Compound & Space group & Case & Method & Remark & Result \\
\hline
ordered Hf0.5Zr0.5O2 & Pc & Sb_Hf center, polar orthorhombic phase, Hf and Zr in alternate (001) planes, charge 0, spin 1/2, about C1 symmetry, nucleus: O with 2 Zr at 2.16 to 2.27 Å, 1 Sb at 2.17 Å and 1 Hf at 2.25 Å, 2.17 Å from the atom with the most spin & r²SCAN on HSE06 geometries & this charge is never the stable one; in a test radical the isotropic part was over 25% off the all-electron value & ¹⁷O Fermi contact term -80.7 MHz; A_dip(¹⁷O) (A∥ = A_iso + 2A_dip) -18.1 MHz \\
hexagonal lanthanum sesquioxide & - & Cr_La center, charge 0, spin 3/2, about Cs symmetry, nucleus: O with 1 Cr at 1.94 Å and 3 La at 2.47 to 2.54 Å, 1.94 Å from the atom with the most spin & PBEsol on HSE06 geometries & - & ¹⁷O Fermi contact term -4.80 MHz; A_dip(¹⁷O) (A∥ = A_iso + 2A_dip) 2.31 MHz; oxygen-17 quadrupole coupling constant (QCC) 1.10 MHz; net spin within the atom's Voronoi cell 0.046 electrons \\